Calculated properties

Within DFT-r2SCAN, lanthanum zinc phosphide (La4Zn5P) (space group Cmcm) is found to have a D_calc of 5.93 g/cm3, a ΔE vs. competing phases of 49 meV atom⁻¹, a cohesive energy per atom of 3.27 eV per atom and a DOS at E_F of 0.92 per eV per atom.

Within DFT-r2SCAN, theta-Al2O3 (spin polarisation off) is found to have a D_calc of 3.62 g/cm3 and a cohesive energy per atom of 6.43 eV per atom. Experiment gives Al2O3 (α, R-3c) a cohesive energy of 3052 kJ/mol, or 6.326 eV per atom (0 K, from formation enthalpies). Experiment gives Al2O3 (θ, monoclinic, C2/m) a density of 3.56 g/cm³.

Within r2SCAN+rVV10, potassium sodium silver telluride (KNaAg2Te2) (space group C2/m) is found to have a D_calc of 5.03 g/cm3 and a cohesive energy per atom of 2.87 eV per atom.

Within r2SCAN+U, strontium copper tantalum oxide (Sr2CuTaO6) (space group R-3) is found to have a D_calc of 7.02 g/cm3 and a ΔE vs. competing phases of 26 meV atom⁻¹.

Ba3Sr2LaTi6H6O12 (space group P-6m2) was studied in DFT-r2SCAN, where its D_calc equals 5.22 g/cm3, its ΔE vs. competing phases equals 50 meV atom⁻¹, its cohesive energy per atom equals 5.46 eV per atom and its DOS at E_F equals 0.25 per eV per atom.

Within r2SCAN+rVV10, ScPdAs (space group Pnma) is found to have a D_calc of 7.41 g/cm3, a ΔE vs. competing phases of -28 meV atom⁻¹, a cohesive energy per atom of 5.14 eV per atom and a DOS at E_F of 0.03 per eV per atom.

Within r2SCAN+U, lanthanum vanadium oxide (La2VO5) (space group P21/c) is found to have a D_calc of 5.63 g/cm3 and a ΔE vs. competing phases of 8 meV atom⁻¹.

barium indium oxide (Ba3In4O9) (space group R32) was studied in DFT-r2SCAN, where its D_calc equals 6.83 g/cm3, its ΔE vs. competing phases equals 18 meV atom⁻¹ and its cohesive energy per atom equals 4.82 eV per atom.

Within r2SCAN+U, copper iron scandium oxide (CuFeSc2O5) (space group Pna21) is found to have a D_calc of 4.66 g/cm3 and a ΔE vs. competing phases of 107 meV atom⁻¹.

barium gallium selenide (Ba2GaSe3) (space group C2/c) was studied in DFT-r2SCAN, where its D_calc equals 4.93 g/cm3, its ΔE vs. competing phases equals 43 meV atom⁻¹ and its cohesive energy per atom equals 4.20 eV per atom.

Within DFT-r2SCAN, Rh(BF4)F2 (space group P21/c) is found to have a D_calc of 4.06 g/cm3, a ΔE vs. competing phases of 36 meV atom⁻¹ and a cohesive energy per atom of 4.48 eV per atom.

Within DFT-r2SCAN, CoB (space group I41/amd) is found to have a D_calc of 7.55 g/cm3, a ΔE vs. competing phases of 36 meV atom⁻¹, a cohesive energy per atom of 5.71 eV per atom and a DOS at E_F of 0.38 per eV per atom. In the lab, CoB (Pnma) shows a density of 7.25 g/cm³ (single crystal, 291 K, specific gravity).

WNi3 intermetallic (space group C2/m) was studied in DFT-r2SCAN, where its D_calc equals 12.85 g/cm3, its cohesive energy per atom equals 5.54 eV per atom and its DOS at E_F equals 0.484 per eV per atom.

Li2Fe3O5 (space group Pnna) was studied in r2SCAN+U, where its D_calc equals 3.89 g/cm3 and its ΔE vs. competing phases equals 35 meV atom⁻¹.

Within DFT-r2SCAN, Mn4Ir3Ga (space group Pmmm) is found to have a D_calc of 12.92 g/cm3, a cohesive energy per atom of 5.03 eV per atom and a DOS at E_F of 0.53 per eV per atom.

calcium scandium oxide (CaSc2O4) (space group Pnma) was studied in DFT-r2SCAN, where its D_calc equals 3.92 g/cm3, its ΔE vs. competing phases equals -17 meV atom⁻¹ and its cohesive energy per atom equals 6.76 eV per atom. Experimentally, CaSc2O4 (Pnma) has a density of 3.89 g/cm³.